DFT results

Calculations on the gas-phase dissociation tBuOH → OtBu + H (parent molecule: tert-butanol) with B2GP-PLYP-D3(BJ)//ωB97X-D3(BJ) (remark: not checked against measurements) yield a 0 K bond dissociation energy of 4.42 eV.
Calculations on the dissociation of gaseous PtBr into Pt and Br atoms with CCSD(T)//ωB97X-D3(BJ) (remark: not checked against measurements; a ground state's spin is unsure) yield a 0 K bond dissociation energy of 2.84 eV.
With CCSD(T)//ωB97X-D3(BJ), we obtain for the gas-phase dissociation LaCl2(SH) → LaCl(SH) + Cl (remark: not checked against measurements) a 0 K bond dissociation energy of 5.30 eV.
With ωB97M-V//ωB97X-D3(BJ), we obtain for the gas-phase dissociation Al(nPr)Cl2 → AlCl2 + nPr (remark: not checked against measurements) a 0 K bond dissociation energy of 3.46 eV.
Calculations on the gas-phase dissociation Fe(CO)4(NCMe) → Fe(CO)3(NCMe) + CO (NCMe: acetonitrile) with PBE0-D3(BJ)//ωB97X-D3(BJ) (remark: not checked against measurements; the double hybrid and the other functionals disagree) yield a 0 K bond dissociation energy of 1.13 eV.
With r2SCAN-D4//ωB97X-D3(BJ), we obtain for the splitting of a free [NbCl₅]2 molecule into two separate NbCl₅ monomers (remark: not checked against measurements) a 0 K bond dissociation energy of 0.47 eV.
With CCSD(T)//ωB97X-D3(BJ), we obtain for the reaction CuCl(NH₂)(g) → CuCl(g) + NH₂(g) (remark: not checked against measurements) a 0 K bond dissociation energy of 2.30 eV.
With r2SCAN-D4//ωB97X-D3(BJ), we obtain for the gas-phase bond fission of YCl₂ yielding YCl + Cl (remark: not checked against measurements) a 0 K bond dissociation energy of 5.38 eV.